Within PET-OMAD-S (machine-learned potential), Ga<sub>2</sub>PSb (space group Pmn2<sub>1</sub>, no. 31) is found to have a formation energy of -0.21 eV per atom.

Within PET-OMAD-S (machine-learned potential), Al<sub>2</sub>In<sub>2</sub>AsSb<sub>3</sub> (space group P-4m2, no. 115) is found to have a formation energy of -0.12 eV per atom.

Within SevenNet-0 (machine-learned potential), Zr2AuAg (space group P4mm) is found to have a formation energy of -0.34 eV per atom.

Within optB86b-vdW, Al<sub>5</sub>P<sub>3</sub>Sb<sub>2</sub> (space group R3m, no. 160) (remark: doubtful: it includes the strain energy of another functional's geometry) is found to have a formation energy of -0.38 eV per atom.

BiPbPtO<sub>6</sub> (space group P312, no. 149) was studied in GGA-PBEsol, where its formation energy equals -0.83 eV per atom.

SnInTe (space group R-3m, no. 166) was studied in r²SCAN (remark: doubtful: it includes the strain energy of another functional's geometry), where its formation energy equals -0.30 eV per atom.

InZn<sub>2</sub>NO<sub>2</sub> (space group Cmc2<sub>1</sub>, no. 36) was studied in vdW-DF-cx, where its formation energy equals -1.18 eV per atom.

GaZnScSi (space group Pmmm, no. 47) was studied in MACE-MPA-0 (machine-learned potential), where its formation energy equals -0.41 eV per atom.

K<sub>3</sub>Cs<sub>5</sub>S<sub>2</sub>Se<sub>2</sub> (space group Cm, no. 8) was studied in GGA-PBEsol, where its formation energy equals -1.06 eV per atom.

Within r²SCAN, CGe2Si7 (space group R3m) is found to have a formation energy of 0.24 eV per atom.

Ga<sub>3</sub>AlN<sub>3</sub>P (space group Cm, no. 8) was studied in PET-MAD-S 1.6 (machine-learned potential), where its formation energy equals -0.60 eV per atom.

RhCoScSi<sub>2</sub> (space group I-4m2, no. 119) was studied in rSCAN, where its formation energy equals -0.89 eV per atom.

Sr<sub>2</sub>PCl (space group R-3m, no. 166) was studied in PET-OMat-S (machine-learned potential), where its formation energy equals -1.75 eV per atom.

Within r2SCAN+D3(BJ), Pt<sub>2</sub>SnHfSe<sub>8</sub> (space group P2/m, no. 10) is found to have a formation energy of -0.68 eV per atom.

Within r²SCAN, Ba<sub>2</sub>N<sub>2</sub>Cl (space group C2/c, no. 15) is found to have a formation energy of -1.44 eV per atom.

TiGe<sub>3</sub>Te<sub>8</sub> (space group P2, no. 3) was studied in GGA-PBEsol, where its formation energy equals -0.10 eV per atom.